DFT results

NaLaVO4 (P4/nmm); HSE06 (remark: not the ground state); net magnetization 0.14 μ_B/atom
MoCs2F5 (P4/mmm, tetragonal), +1.5% biaxial strain in the (001) plane, other dimensions held; HSE06 (remark: not the ground state); net magnetization 0.38 μ_B/atom
AlIr2MnY (I-4m2, tetragonal); HSE06 (remark: not the ground state); net magnetization 0.85 μ_B/atom
MnCaF6 (R-3, rhombohedral); optB86b-vdW+U; net magnetization 0.38 μ_B/atom
FeB2 (P6/mmm, hexagonal), on the lattice of MoB2; PBEsol; net magnetization 0.94 μ_B/atom
FeIr5 (Cmmm), +2.4% uniaxial strain along [100]; r2SCAN+SOC; net magnetization 0.00 μ_B/atom
TiNiCo5 (P4/mmm); PBEsol; net magnetization 1.03 μ_B/atom
ZrCe2CaO6 (R-3, rhombohedral); HISS; net magnetization 0.20 μ_B/atom
Ba2OsInO6 (Fm-3m); HSEsol (remark: not the ground state); net magnetization 0.30 μ_B/atom
Ni2PtCoFe2 (P4mm, tetragonal); mTASK; net magnetization 1.68 μ_B/atom
FeAuI4 (I-4, tetragonal); PBEsol (remark: not the ground state); net magnetization 0.81 μ_B/atom
In2CoSc3 (P4/mmm, tetragonal); HSE06; net magnetization 0.11 μ_B/atom
CrCuO2 (Cmcm, orthorhombic), at 6 GPa; PBEsol; net magnetization 0.00 μ_B/atom
Mn2La2O3S2 (I4/mmm, tetragonal); PBEsol; net magnetization 0.00 μ_B/atom
L12 Ni3Cr, +2% uniaxial strain along [001]; r²SCAN; net magnetization 0.55 μ_B/atom
WVHf2 (Fm-3m, cubic), on the lattice of Nb2VW; r2SCAN+D3(BJ); net magnetization 0.70 μ_B/atom
ScNiBi (F-43m), on the lattice of YNiBi; HSE06; net magnetization 0.00 μ_B/atom
PtCo (Pmma, orthorhombic); LDA; net magnetization 1.09 μ_B/atom [measured: PtCo (tetragonal, P4/mmm): saturation moment per atom 1.18 μB]
L12 Fe3Ga (Pm-3m), +2% biaxial strain in the (001) plane; r²SCAN; net magnetization 1.83 μ_B/atom
ZnMnGe (I4/mmm, tetragonal); PBEsol; net magnetization 0.72 μ_B/atom
YbNi4Zn (F-43m); PBEsol (remark: doubtful); net magnetization 0.08 μ_B/atom
MoCu2Br6 (R-3, rhombohedral), +2.4% biaxial strain in the (0001) plane, other dimensions held; LDA; net magnetization 0.22 μ_B/atom
CaFe2Al3 (P4/mmm), +3.38% shear strain between [110] and [001]; r²SCAN; net magnetization 0.77 μ_B/atom
CoFrF6 (R-3, rhombohedral); r²SCAN; net magnetization 0.25 μ_B/atom